Simulation summary

CaMnAs (space group P4/nmm), at a pressure of 4.5 GPa
functional: BLYP
V/N: 18.8 Å³/atom

germanium diselenide (space group I-42d), (110) biaxial strain, ε = -1%
functional: DFT-r2SCAN
V/N: 27.9 Å³/atom